DFT results

At the HISS level, neutral lanthanum on the zinc site in LaZnGa3 (I4mm, no. 107) (25 atoms per supercell) shows a near-Fermi-level density of states (DOS, window half-width ≈ 0.4 eV) of 0.240 states/eV per atom.
According to r2SCAN+rVV10, La2Rh4ZnGa3 (P-4m2) has a near-Fermi-level density of states (DOS, window half-width ≈ 0.4 eV) of 0.462 states/eV per atom.